First-principles data

1. oxygen-deficient Al-doped rutile TiO<sub>2</sub> (2 Ti-site Al and 1 O vacancy in 16 f.u.), lowest arrangement found, (001) film at -1% biaxial strain, space group Fmm2, the ideal rutile cell's axes a ≤ b: PBEsol on r2SCAN+rVV10 geometries (remark: not checked against measurements; the rutile cell can't hold a distortion that may lower it) avg. Al Born effective charge (BEC, aa component) 3.92 e, average Al Born charge Z* parallel to b 3.92 e, average c-axis Born charge of aluminum 3.45 e, avg. Ti Born effective charge (BEC, aa component) 5.58 e, average Ti Born charge Z* parallel to b 5.58 e, average c-axis Born charge of titanium 7.10 e
2. oxygen-deficient Al-doped rutile TiO<sub>2</sub> (2 Ti-site Al and 1 O vacancy in 16 f.u.), lowest arrangement found, (001) film clamped to the lattice of RuO2, space group Fmm2, the ideal rutile cell's axes a ≤ b: PBEsol on r2SCAN+rVV10 geometries (remark: not checked against measurements; the rutile cell can't hold a distortion that may lower it) avg. Al Born effective charge (BEC, aa component) 3.92 e, average Al Born charge Z* parallel to b 3.92 e, average c-axis Born charge of aluminum 3.44 e, avg. Ti Born effective charge (BEC, aa component) 5.68 e, average Ti Born charge Z* parallel to b 5.68 e, average c-axis Born charge of titanium 7.07 e
3. oxygen-deficient Al-doped rutile TiO<sub>2</sub> (2 Ti-site Al and 1 O vacancy in 8 f.u.), (101) film strained to lattice-match SnO<sub>2</sub>, minimum-energy configuration among those sampled, P1 space group, ideal rutile coordinate system: PBEsol on r2SCAN+rVV10 geometries (remark: not checked against measurements) avg. Al Born effective charge (BEC, aa component) 3.41 e, average Al Born charge Z* parallel to b 3.48 e, average c-axis Born charge of aluminum 3.60 e, avg. Ti Born effective charge (BEC, aa component) 4.60 e, average Ti Born charge Z* parallel to b 4.68 e, average c-axis Born charge of titanium 6.22 e
4. rutile TiO2 with 1 Al for Ti and 1 interstitial H in 8 formula units, lowest arrangement found, (001) film at -2% biaxial strain, space group P1, the ideal rutile cell's axes a ≤ b: PBEsol on r2SCAN+rVV10 geometries (remark: not checked against measurements) avg. Al Born effective charge (BEC, aa component) 3.61 e, average Al Born charge Z* parallel to b 3.55 e, average c-axis Born charge of aluminum 3.87 e, avg. Ti Born effective charge (BEC, aa component) 5.90 e, average Ti Born charge Z* parallel to b 6.09 e, average c-axis Born charge of titanium 6.91 e
5. perovskite CaTiO<sub>3</sub> with 2 Al substituting for Ti and 1 O vacancy per 8 formula units, zero-stress geometry in P1, lowest-energy atomic arrangement found, axes chosen so that a<sub>pc</sub> ≤ b<sub>pc</sub> ≤ c<sub>pc</sub>: PBEsol on r2SCAN+rVV10 geometries (remark: not checked against measurements) avg. Al Born effective charge (BEC, aa component) 3.98 e, average Al Born charge Z* parallel to b 4.02 e, average c-axis Born charge of aluminum 2.09 e, avg. O Born effective charge (BEC, aa component) -2.84 e, average O Born charge Z* parallel to b -2.85 e, average c-axis Born charge of oxygen -2.87 e
6. rutile-type TiO<sub>2</sub> with 1 Al and 1 V substituted on the Ti sublattice per 16-formula-unit cell, lowest-energy configuration in the search, zero-stress geometry, symmetry Cm, a ≤ b along the parent rutile axes: PBEsol on r2SCAN+rVV10 geometries (remark: not checked against measurements) avg. Al Born effective charge (BEC, aa component) 3.84 e, average Al Born charge Z* parallel to b 3.84 e, average c-axis Born charge of aluminum 3.90 e, avg. O Born effective charge (BEC, aa component) -2.94 e, average O Born charge Z* parallel to b -2.94 e, average c-axis Born charge of oxygen -3.52 e
7. oxygen-deficient Al-doped rutile TiO<sub>2</sub> (2 Ti-site Al and 1 O vacancy in 8 f.u.), (100) film, biaxial strain ε = +2%, minimum-energy configuration among those sampled, P1, ideal rutile coordinate system: PBEsol on r2SCAN+rVV10 geometries (remark: not checked against measurements) avg. Al Born effective charge (BEC, aa component) 3.40 e, average Al Born charge Z* parallel to b 3.53 e, average c-axis Born charge of aluminum 3.52 e, avg. Ti Born effective charge (BEC, aa component) 5.02 e, average Ti Born charge Z* parallel to b 5.29 e, average c-axis Born charge of titanium 6.30 e